First-principles data

film of Cu(100) on V2C(111), fit 4 by r²SCAN+rVV10 -> ideal work of separation 3.46 J/m2, shortest interatomic distance across the interface 2.06 Å, contact potential across the interface 0.838 eV